Calculated properties

At the HSE06 on r2SCAN geometries level, an In atom (bonded to 4 O; 3.61 Å from the defect) at interstitial H (charge -1; as H on metal; nearest metals Ga at 1.7 Å, Zn at 1.7 Å, Zn at 3.4 Å, In at 3.6 Å and Zn at 3.6 Å) in low-density amorphous InGaZnO4 (4.75 g/cm³) (remark: such values missed their lab check, which had only other elements; a learned potential made the glass; usually not the lowest form at this charge) shows a ¹¹⁵In nuclear quadrupole coupling constant (C_Q) of 396 MHz.